First-principles data

rhombohedral ordered Si0.5Ge0.25Sn0.25 in R3m, (11-20) surface plane, film thickness: 8.2 Å, termination: H | r2SCAN | E_vac − E_CBM 3.4 eV
rhombohedral AlBAs2 in R3m, (11-20) surface plane, d_slab = 16.4 Å | LDA | E_vac − E_CBM 4.6 eV